Computed values

r²SCAN+rVV10 run on suspended 6-cation-layer-thick TiO2 membrane cut parallel to the (101) plane of anatase (I41/amd), 2×1 cell, bare, doped with 1 La for Ti and 1 F for O per 39 Å² cell, dopants in the outermost cation layer (remark: not checked against measurements) finished: average bond-vector distortion on doping, cation layer 1 counted from the dopant side = 0.37 Å, average bond-vector distortion on doping, cation layer 2 counted from the dopant side = 0.10 Å, average bond-vector distortion on doping, cation layer 3 counted from the dopant side = 0.04 Å, average bond-vector distortion on doping, cation layer 4 counted from the dopant side = 0.02 Å, average bond-vector distortion on doping, cation layer 5 counted from the dopant side = 0.01 Å, average bond-vector distortion on doping, cation layer 6 counted from the dopant side = 0.01 Å
r²SCAN-D4//ωB97X-D3(BJ) run on gas-phase dissociative ionization e⁻ + SeMe(OSiMe3) → SeMe + OSiMe3⁺ (rearranged) + 2 e⁻ (remark: not checked against measurements) finished: thermodynamic threshold energy at 0 K = 8.76 eV
optB88-vdW//rev-vdW-DF2 run on reaction SiH2I2* → SiH2I* + I* on Si-terminated tetragonal WSi2(112) precovered with 4.8 CH3 per nm², 1.24 nm² cell (remark: the same calculation in rev-vdW-DF2 missed its lab check on clean surfaces' barriers; the barrier may be too high, as the path starts above the reactants' lowest state; the surface itself rearranges; the layer rearranges into a higher form than its reference, and a lower one may exist) finished: activation barrier relative to the adsorbed reactant = 1.22 eV, transition-state level on the energy profile, with the gas-phase reactant as zero = 0.76 eV
HSE run on monoclinic HfO2 (space group P21/c), N on O's site next to interstitial Cu, charge +1, spin 1/2, on the O site with 3 Hf at a mean 2.08 Å, about C1 symmetry, nucleus: O with 1 Cu at 1.94 Å and 3 Hf at 2.13 to 2.19 Å, 1.94 Å from the atom with the most spin finished: ¹⁷O HFC principal value Aii (lowest in magnitude) = -12.9 MHz, oxygen-17 hyperfine interaction tensor eigenvalue with the middle absolute value = -13.0 MHz, principal component of A(¹⁷O) with the largest absolute value = -47.5 MHz, core-polarization contribution to the ¹⁷O isotropic hyperfine coupling constant = 8.95 MHz
HISS run on a Ga vacancy near the interface of Si3N4 on the polar faces of Al0.25Ga0.75N, 3.9 Å into the Al0.25Ga0.75N from interface 2, the N face, (000-1), of Al0.25Ga0.75N against Si3N4, at a site bonded to 4 N (remark: one site in one model; a nearby site is lower; a lower state of another sort isn't counted; the defect moves or rebonds away from this site; the same calculation in HSE06 missed its lab check) finished: effective correlation energy U (negative for negative-U behavior), charge state -1 = 0.26 eV
optB88-vdW//rev-vdW-DF2 run on Zr(CH3C(CH2)CH3)I3 adsorbed on Al-terminated D023-ZrAl3(110) (remark: the same calculation in rev-vdW-DF2 missed its lab check) finished: E_form using solid Zr and CH4, HI and H2 gases as references = -3.87 eV
r²SCAN with HSE06 band edges run on CuAu-ordered GaAlAs2 (space group P-4m2), interstitial Ni, an ordered alloy (remark: a lower state may be missing; such peaks were too low in GaN) finished: luminescence band maximum for radiative capture of an electron by the defect with charge +1 = 1.28 eV
LAK ΔSCF on r²SCAN geometries run on amorphous Ga-Zn-O with Ga:Zn = 1:5, O atom (of a hydroxyl; neighbours Zn at 1.92 Å (which has 4 O), Zn at 1.95 Å (4 O); H at 0.991 Å; 0.99 Å from the defect) at interstitial H (charge +1; as a hydroxyl; nearest metals Zn at 2.5 Å, Zn at 2.5 Å, Zn at 2.6 Å, Zn at 2.8 Å and Zn at 2.9 Å) (remark: a learned potential made the glass; includes a lasting rearrangement of the glass; without the cell's charged background, about 0.2 eV higher per unit of positive charge) finished: core-electron binding energy shift ΔCEBE of O 1s from the O mean in the defect-free film = 1.20 eV
r²SCAN on HSE06 geometries run on monoclinic zirconium dioxide (space group #14), F_O-Ga_Zr associate, charge -1, spin 1/2, on the O site with 3 Zr at a mean 2.09 Å, about C1 symmetry, nucleus: O with 3 Zr at 2.10 to 2.20 Å and 1 Ga at 2.27 Å, 2.27 Å from the atom with the most spin (remark: this charge is never the stable one) finished: net unpaired spin inside the atomic Voronoi polyhedron = 0.059 electrons
HSE run on tetragonal perovskite PTO, Re_Ti defect finished: free-to-bound emission linewidth at room temperature (hole capture in charge state +1) = 0.68 eV
rev-vdW-DF2 run on Si2H6 on Mo(321) with 10.8 preadsorbed F atoms per nm², 1.11 nm² cell (remark: an adsorbate has partly split; an adsorbed state may be short-lived; it may split as it lands) finished: shortest adsorbate-to-substrate Si–Mo bond distance = 2.45 Å, shortest adsorbate-to-substrate H–Mo bond distance = 1.81 Å, longest Si-H bond length in the adsorbate = 1.75 Å, intra-adsorbate Si–Si bond length = 2.83 Å
GGA-PBEsol run on cubic Y2O3 (space group Ia-3), V migration by the interstitial mechanism, path: the lowest for long-range travel, charge +2 (remark: the supercell may bias an open shell's anisotropy; not checked against measurements) finished: lowest principal value of the migration dipole tensor, P_saddle − ⟨P_ground⟩ with the ground state averaged over its orientations (positive when it dilates the lattice) = -4.5 eV, middle principal value of the elastic dipole difference between the transition state and the orientational average of the ground state, positive for expansion = 5.9 eV, largest eigenvalue of ΔPij = Pij(saddle) − ⟨Pij(ground state)⟩ averaged over orientations (positive for lattice expansion) = 9.8 eV